Calculated properties

DFT (r2SCAN) gives scheelite lithium gadolinium fluoride a cohesive energy E_coh of 5.51 eV per atom.

DFT (r2SCAN) gives rocksalt rubidium hydride a cohesive energy E_coh of 1.80 eV per atom. Measurements on it find a cohesive energy of 1.82 eV per atom.

DFT (r2SCAN) predicts that baryte (barium sulfate) has a cohesive energy E_coh of 5.18 eV per atom. As measured, it has a cohesive energy of 5.06 eV per atom (298 K, standard enthalpy of atomisation).

r2SCAN+rVV10 predicts that double perovskite strontium aluminum niobate has a cohesive energy E_coh of 6.52 eV per atom.

DFT (r2SCAN) predicts that alpha-quartz-type GaAsO4 (P3121) has a cohesive energy E_coh of 4.45 eV per atom.

DFT (r2SCAN) predicts that Cr3Ir (Pm-3n) has a cohesive energy E_coh of 4.42 eV per atom.

DFT (r2SCAN) predicts that CsYZnSe3 (Cmcm) has a cohesive energy E_coh of 3.98 eV per atom.

DFT (r2SCAN) predicts that euclase (BeAlSiO4(OH)) has a cohesive energy E_coh of 5.95 eV per atom.

DFT (r2SCAN) gives Ru3Sn7 (Im-3m) a cohesive energy E_coh of 4.30 eV per atom.

DFT (r2SCAN) gives CsLu7S11 (Cmce) a cohesive energy E_coh of 5.64 eV per atom.

r2SCAN+rVV10 gives tetragonal rutile tin dioxide a cohesive energy E_coh of 5.01 eV per atom. Measurements on it find a cohesive energy of 4.76 eV per atom (heats of formation).

r2SCAN+rVV10 gives CaSi2B2O8 (Pnma) a cohesive energy E_coh of 6.67 eV per atom.

r2SCAN+rVV10 gives EuOs4Sb12 (Im-3) a cohesive energy E_coh of 4.35 eV per atom.

RPA predicts that lithium tetraborate (Li2B4O7) (I41cd) (on the r2SCAN structure) has a cohesive energy E_coh of 5.90 eV per atom.

DFT (r2SCAN) gives t-sodium thiophosphate a cohesive energy E_coh of 3.36 eV per atom.

r2SCAN+rVV10 predicts that Sr2Si5N8 (Pmn21) has a cohesive energy E_coh of 5.88 eV per atom.